Calculated properties

r2SCAN predicts that Rb4PtAs2 (C2/m) has a cell length a of 10.17 Å, a lattice constant b of 5.874 Å, a lattice parameter c of 9.995 Å, a ρ_calc of 4.059 g/cm³, a mean NN distance of 3.028 Å and a mean As NN distance of 2.340 Å.
r2SCAN predicts that Ca6Sn2O (Fm-3m) has a cell length a of 9.831 Å.
r2SCAN gives F substituting for O in Cu6ZnO8 (I4/mmm) (1 in 16) a cell length a of 6.391 Å, a lattice parameter c of 9.041 Å, a mean distance between the dopant and its 3 nearest neighbours of 1.961 Å and a change in average atomic volume of 1.244 %.
HSE06 predicts that zinc-blende MgTe has a cell length a of 6.463 Å. In the lab, it shows a = 6.42 Å (zincblende).
r2SCAN predicts that Fe substituting for Cu in Pt7Cu (Fm-3m) (1 in 4) has a cell length a of 7.812 Å, a mean distance between the dopant and its 12 nearest neighbours of 2.756 Å and a change in average atomic volume of 0.232 %.
r2SCAN predicts that Cu2SiSSe2 (Cmc21) has a cell length a of 11.43 Å, a lattice constant b of 6.578 Å and a lattice parameter c of 6.223 Å.
PBEsol gives RuAgO4 (C2/c) a cell length a of 7.173 Å, a lattice constant b of 11.67 Å and a lattice parameter c of 5.073 Å.
r2SCAN gives Zr4BN3 (Pm-3m) a cell length a of 4.656 Å.
r2SCAN predicts that As replacing W in C40 WSi2 (1-in-9 replacement) has a cell length a of 4.640 Å, a lattice parameter c of 6.606 Å, a mean distance between the dopant and its 10 nearest neighbours of 2.696 Å and a change in average atomic volume of 2.546 %.
r2SCAN predicts that B substituting for Ge in chalcopyrite ZnGeP2 (I-42d) (1 in 8) has a cell length a of 5.384 Å, a lattice parameter c of 10.62 Å, a mean distance between the dopant and its 4 nearest neighbours of 2.038 Å and a change in average atomic volume of -3.353 %.
PBEsol gives Pb4Sn4S7Se (Pm) a cell length a of 8.265 Å, a lattice constant b of 4.134 Å and a lattice parameter c of 11.70 Å.
PBEsol predicts that Co substituting for Rh in Fe7Rh (Im-3m) (1 in 4) has a cell length a of 5.672 Å, a mean distance between the dopant and its 8 nearest neighbours of 2.411 Å and a change in average atomic volume of -1.434 %.
r2SCAN predicts that Cs2LaBiSe4 (P2/m) has a cell length a of 7.646 Å, a lattice constant b of 4.420 Å and a lattice parameter c of 8.759 Å.
r2SCAN predicts that Te replacing P in Hg2GeSiP4 (I-4) (1-in-20 replacement) has a cell length a of 5.738 Å, a lattice parameter c of 10.87 Å, a mean distance between the dopant and its 4 nearest neighbours of 2.776 Å and a change in average atomic volume of 2.790 %.
r2SCAN predicts that CaPdNi3B (P6/mmm) has a cell length a of 5.072 Å and a lattice parameter c of 7.037 Å.
PBEsol predicts that a (001) film of LaSn (about 13 Å thick) has a cell length a of 4.769 Å, a lattice constant b of 11.84 Å, a mean NN distance of 3.105 Å and a geometric thickness (center to center of the outermost atoms) of 11.18 Å.
r2SCAN gives Ge replacing In (site 2 of 2) in In3AlAs2Sb2 (Amm2) (1-in-12 replacement) a cell length a of 4.377 Å, a lattice constant b of 8.862 Å, a lattice parameter c of 12.41 Å, a mean distance between the dopant and its 4 nearest neighbours of 2.628 Å and a change in average atomic volume of -0.479 %.
HSE06 predicts that Pb substituting for Li in LiMnO2 (Fddd) (1 in 8) has a cell length a of 8.478 Å, a lattice constant b of 8.292 Å, a lattice parameter c of 9.074 Å, a mean distance between the dopant and its 6 nearest neighbours of 2.422 Å and a change in average atomic volume of 8.247 %.
r2SCAN gives TiTaNbIr (F-43m) a cell length a of 6.368 Å.
r2SCAN gives S replacing O (next to 1 Nb and 2 V) in VNbO4 (I-4m2) (1-in-20 replacement) a cell length a of 3.912 Å, a lattice parameter c of 9.791 Å, a mean distance between the dopant and its 3 nearest neighbours of 2.317 Å and a change in average atomic volume of 2.925 %.
r2SCAN predicts that Ag2CdSnSTe3 (Cm) has a cell length a of 8.781 Å, a lattice constant b of 8.976 Å and a lattice parameter c of 7.685 Å.
r2SCAN gives Zr replacing Hf in hexagonal HfB2 (1-in-8 replacement) a cell length a of 3.140 Å, a lattice parameter c of 3.489 Å, a mean distance between the dopant and its 12 nearest neighbours of 2.524 Å and a change in average atomic volume of 0.516 %.
PBEsol predicts that Ba3Bi4O12 (Im-3) has a cell length a of 8.541 Å.
HSE06 predicts that P substituting for O (5-fold site) in orthorhombic CaTiO3 (Pnma) (1 in 24) has a cell length a of 5.619 Å, a lattice constant b of 7.572 Å, a lattice parameter c of 5.496 Å, a mean distance between the dopant and its 2 nearest neighbours of 2.315 Å and a change in average atomic volume of 5.531 %.
r2SCAN predicts that Bi replacing Mg in AlB2-type MgB2 (P6/mmm) (4.17% Bi substitution) has a cell length a of 3.080 Å, a lattice parameter c of 3.544 Å, a mean distance between the dopant and its 12 nearest neighbours of 2.604 Å and a change in average atomic volume of 1.654 %.
r2SCAN predicts that Mg2Au2Ag3 (C2/m) has a cell length a of 8.989 Å, a lattice constant b of 4.157 Å, a lattice parameter c of 6.634 Å, a ρ_calc of 10.44 g/cm³, a mean NN distance of 2.802 Å and a β (conventional cell) of 100.5 degrees.
r2SCAN predicts that Sr2ScGaO5 (Cm) has a cell length a of 8.242 Å, a lattice constant b of 15.14 Å and a lattice parameter c of 5.712 Å.
r2SCAN gives LaY2Ir7Cu2 (C2/m) a cell length a of 9.230 Å, a lattice constant b of 5.330 Å and a lattice parameter c of 8.970 Å.
r2SCAN predicts that CaMgIn (Pnma) has a cell length a of 7.779 Å, a lattice constant b of 4.850 Å, a lattice parameter c of 8.755 Å, a ρ_calc of 3.604 g/cm³, a mean NN distance of 3.068 Å and a shortest interatomic contact of 2.917 Å.
r2SCAN gives Hf3Mo2Pd (Cmmm) a cell length a of 4.748 Å, a lattice constant b of 13.81 Å and a lattice parameter c of 3.302 Å.
HSE06 predicts that Fe replacing Hg in Cu2HgSiS4 (Pmn21) (1-in-4 replacement) has a cell length a of 7.584 Å, a lattice constant b of 6.498 Å, a lattice parameter c of 6.257 Å, a mean distance between the dopant and its 4 nearest neighbours of 2.402 Å and a change in average atomic volume of -1.393 %.
r2SCAN predicts that Mg replacing Ca in CaWO4 (C2/c) (1-in-4 replacement) has a cell length a of 7.316 Å, a lattice constant b of 11.15 Å, a lattice parameter c of 5.176 Å, a mean distance between the dopant and its 8 nearest neighbours of 2.341 Å and a change in average atomic volume of -4.111 %.